Computed values

formula & space group & case & method & result \\
\hline
LiMgN & Fddd, No. 70 & - & r²SCAN+rVV10 & formation energy -0.8 eV/atom \\
Ni2GaSb2 & P-3m1 & - & r²SCAN & shear modulus 14 GPa; Young's modulus 38 GPa \\
Ge grown at 900 °C and doped with Ga to 10^20.25 cm⁻³ & - & - & VASP (PBEsol) & log10 of the holes per cm³ 20.25 \\
PrNiH$_3$ & Cmcm, No. 63 & (100) face, NSP calculation & r²SCAN & surface energy 1.1 J/m2 \\